We ran GLLB-SC on titanium dioxide [P4₂/nmc, no. 137] and found that its calculated min. direct gap is 4.598 eV. As measured, TiO2 (anatase, I41/amd) has a smallest direct gap of 3.5 eV.
We ran PBEsol on CoCu₅Sn₆ [P3̄m1, no. 164] (-1% axial strain in the [11̄00] direction) and found that its mean density of states in a window of roughly ±0.4 eV centred on E_F is 0.427 states/eV per atom, its energy relative to the unstrained structure is 0.463 meV per atom and its uniaxial stress (+ tensile, − compressive) is -0.786 GPa.
When ilmenite-type ZnSiO3 [R-3] is calculated with vdW-DF2 (remark: doubtful: it includes the strain energy of another functional's geometry), the relative total energy (Imm2 phase taken as zero) is -70.45 meV per atom.
When OsRuAs₄ [P2/m, no. 10] (+0.75% axial strain in the [001] direction) is calculated with GW (G0W0@PBE), the calculated min. direct gap is 1.188 eV.
We ran r2SCAN on CrSe2 [P-3m1] (-3% biaxial strain in the (0001) plane) and found that its mean density of states in a window of roughly ±0.2 eV centred on E_F is 0.468 states/eV per atom, its average Fermi velocity is 4.602 10⁵ m/s, its electron spin polarization in an energy window around E_F is 58.12 % and its maximum site-projected spin moment is 2.787 μ_B.
When cubic tantalum carbide is calculated with LDA, the ρ is 14.90 g/cm³, the average nearest-neighbor distance ⟨d_NN⟩ is 2.207 angstrom, the lattice parameter a is 4.414 angstrom and the mean bond length between the Ta site and its 6 nearest neighbours is 2.207 angstrom. In experiments on it, the density is 14.5 g/cm³ (NaCl type, X-ray density) and a = 4.454 Å (cubic).
When PbSnO₂ [P4mm, no. 99] (+1.5% axial strain in the [110] direction) is calculated with r2SCAN, the calculated band-gap energy is 0.99 eV.
When Sn6PbSi3 [Cm] is calculated with PBEsol (remark: doubtful), the mean density of states in a window of roughly ±0.2 eV centred on E_F is 0.043 states/eV per atom.